Simulation summary

Task: estimate the HSE06 result for Ba2ZnMoO6 in P-3m1, trigonal.
Answer: computed electronic band gap 3.7 eV

Q: What does HSE06 give for BaAg2S2 in P-3m1, trigonal?
A: The computed electronic band gap is 2.0 eV.